DFT results

We ran one-shot HSE06 on r2SCAN+rVV10 orbitals and geometries on an unsupported 6-cation-layer (001) slab cleaved from ferroelectric o-HfO2 (Pca21) (polar axis c, with 2 × (OH⁻ added on the positive face and H⁺ added on the negative face) per 26 Å² cell, faces named by its polarization as cut) (remark: not checked against measurements) and found that its bulk energy difference ΔE, parent phase minus monoclinic (P21/c) phase is 71.9 meV per cation.
We ran HSE06-D3(BJ)//r2SCAN+rVV10 with a ωB97M-V cluster correction on the etch step (*Si)2(*SiH)SnF + HF(g) → (*Si)(*SiH)SnF2 + *SiH (HF breaking the Sn-Si back bond; Sn in place of the reacting Si atom) on (100) silicon with a 2×1 dimer reconstruction and every dimer atom singly H-terminated (A_cell = 1.18 nm²) (remark: not checked against measurements) and found that its pre-reaction adsorption energy (negative = favorable) is -0.58 eV and its reaction energy from separated reactants to product is 0.03 eV.
We ran rev-vdW-DF2 on a parallel WSe2 bilayer whose stacking order changes from AbA BcB to AbA CaC as one layer slides over the other (biaxial strain of -1%, stacking sequence read from the bottom up, capital letters denote anions) (remark: not checked against measurements; sensitive to the choice of valence shells) and found that its shear domain-wall energy per unit length in the FK model is 0.967 eV/nm, its tensile DW energy (FK model) is 1.509 eV/nm and its tensile domain wall width (Frenkel-Kontorova model) is 6.65 nm.
When a phosphorus-for-oxygen substitution in indium gallium zinc oxide (R3m) (ordered cell, site: O (nearest neighbors 3 Ga, 1 Zn), charge state: +1, P off-site after relaxation, defect conc.: 1e20 cm^-3, carrier scattering excluded, directional avg.) is calculated with r2SCAN + T-matrix and Boltzmann transport (remark: this method missed its lab check on dopants that give free carriers; the defect's scattering is probably a little low; the real, disordered material conducts heat much less well; probably a little high, from the phonon mesh), the lattice thermal conductivity reduction at room temperature is 24 % and the added lattice thermal resistivity Δ(1/κL) at room temperature is 13 m K/kW.
We ran PBEsol on the band of the Si-O stretch of O bonded to Ru and Si (mixed with the motion of the slab's own bonds; one mode per cell) at the reacting site after the step O-H* + RuCp2 → O-Ru(C5H5)* + CpH on α-cristobalite SiO2(101) with 4.9 single silanols per nm² (1.6 nm² cell) (remark: not checked against measurements; the product may have lower forms; rough, from few k-points) and found that its integrated IR absorption intensity per cell, summed over both in-plane polarisations is 46 km/mol.
When a complex of a silicon-for-aluminum substitution and an oxygen interstitial in alpha-alumina (R-3c) (q = +1) is calculated with r2SCAN (remark: such values missed their lab check), the O 1s EB(defective) − EB(pristine) in the initial-state picture for an atom 2.5 Å from the defect centre is 1.32 eV, the O 1s EB(defective) − EB(pristine) in the initial-state picture for an atom 2.9 Å from the defect centre is 0.53 eV, the initial-state O 1s BE shift vs. pristine bulk (one atom at 3.0 Å from the defect center, lower-valued of 2 distinct environments there) is 0.23 eV and the initial-state O 1s core-level binding energy shift relative to the pristine crystal for an atom 3.0 Å from the defect center (higher value of 2 inequivalent site types at that distance) is 0.41 eV.
When the isolated neutral Cl–Rb diatomic system (ΔE = E_pair − ΣE_atom, lowest electronic state identified) is calculated with scalar-relativistic ωB97M-V (remark: not checked against measurements), the two-body interaction energy at 0.5 Å separation is 1222.8 eV, the two-body interaction energy at 0.6 Å separation is 695.5 eV, the two-body interaction energy at 0.7 Å separation is 434.6 eV, the two-body interaction energy at 0.8 Å separation is 286.6 eV, the two-body interaction energy at 0.9 Å separation is 192.9 eV and the two-body interaction energy at 1 Å separation is 129.8 eV.
We ran ωB97M-V//ωB97X-D3(BJ) on gaseous TiF3(NMe2) (name: (dimethylamido)trifluorotitanium) and found that its N 2p character of the orbital vacated on vertical ionization is 61 %, its H 1s character of the orbital vacated on vertical ionization is 17 %, its Ti 3d character of the orbital vacated on vertical ionization is 12 %, its C 2p character of the orbital vacated on vertical ionization is 5 %, its F 2p character of the orbital vacated on vertical ionization is 4 % and its hole-orbital RMS radius (vertical ionisation) is 1.6 Å.
We ran PBE0-D3(BJ) on the gas-phase reaction Hf(NMe2)3(acac) → Hf(NMe2)3 + acac (acac: acetylacetonato) (remark: not checked against measurements) and found that its bond dissociation enthalpy at 298 K is 512.0 kJ mol⁻¹ and its ΔrS(298 K, 1 bar) is 225 J/(mol K).
When Ru/Ir(100) (single adatom) is calculated with transition-state theory on RPBE with r2SCAN+rVV10's prefactor (remark: the same calculation in r2SCAN+rVV10 missed its lab check on barriers; the prefactor is assumed, and may be tenfold off), the surface exchange rate per path for the adatom at 25 °C is 0.94 s⁻¹, the surface exchange rate per path for the adatom at 100 °C is 310 s⁻¹, the surface exchange rate per path for the adatom at 250 °C is 220000 s⁻¹ and the surface exchange rate per path for the adatom at 400 °C is 8.7e+06 s⁻¹.
When S substituting for Al at the coincidence interface of Al3Sc(111) with O-terminated α-quartz SiO2(0001) (substituting for Al 1.3 Å from the interface plane, one solute atom per 0.87 nm², matched at 3:4 surface cells, rotated by 30°, SiO2 strained by 1.7% and 1.7%) is calculated with r2SCAN (remark: not checked against measurements; an idealized interface, with no sites tried inside the SiO2; the partner has distorted; a lower structure may exist; the solute relaxes over 1 Å off that site), the energy of the segregated solute minus that of the solute on a substitutional site in bulk Al3Sc is -2.17 eV.
When SiI3/Cu(111) is calculated with optB88-vdW//rev-vdW-DF2 (remark: the same calculation in rev-vdW-DF2 missed its lab check; some starts fell apart, so it may be short-lived), the formation energy relative to HI(g), SiH4(g) and H2(g) is -3.78 eV.